fully oxygen-covered TiN(111), with the O adatoms extending the N sublattice and a third of them carrying H, surface O atom (bonded to 3 Ti, and to Hf of the adsorbate; 0.2 Å above the adsorbate-free surface's top heavy atom) beside reacted Hf(NEtMe)4 (turned into C12H35HfN4 (with H3 from the slab, on O)), coverage 0.62 per nm² / r2SCAN+rVV10 (remark: an idealized termination; other products may be lower) / smallest bonded O–Ti distance 2.19 angstrom / longest O–Ti bond length 2.22 angstrom / O(surface)-Hf(adsorbate) bond distance 2.05 angstrom